First-principles data

| crystal | symmetry | theory | bulk modulus [GPa] |
|---|---|---|---|
| ordered AlSe₀.₅S₀.₅ | R3m | SevenNet-l3i5+D3(BJ) (machine-learned potential) | 23 |
| Li₂TaVO₆ | R3̄ | MACE-MPA-0+D3(BJ) (machine-learned potential) | 155 |